Compound; Space group; System; Functional; Result
triclinic Mg6InBi5(010) surface; P-1; 13.1 Å thin film; PET-MAD-S 1.6 (machine-learned potential); surface energy 0.39 J/m²
KZnP; P63/mmc; (11-20) surface, 8.1 Å film; HSE06; surface energy 0.53 J/m²
orthorhombic UMnO4; Imma; neutral vacancy on the manganese sublattice, periodic cell with 24 atoms; PBE0; "net spin moment of the cell 13 μB; largest spin moment on one atom 4.073 μB"
TaW2SnS8; -; two-dimensional crystal; HSE06; work function 6.15 eV